Simulation summary

Calculations on Sc(NO3)2(OH)·3H2O (P-1, #2) with r2SCAN+rVV10 yield a C44 of 15.1 GPa, a C55 of 15.6 GPa, a C66 of 9.9 GPa, a C14 of -2.5 GPa, a C15 of 5.1 GPa and a C16 of 3.0 GPa.
Calculations on Cu2BeGeTe4 (I-4, #82) with r2SCAN+rVV10 yield a C11 of 87.9 GPa, a C12 of 46.1 GPa, a C13 of 45.8 GPa, a C33 of 85.6 GPa, a C44 of 41.2 GPa and a C66 of 41.8 GPa.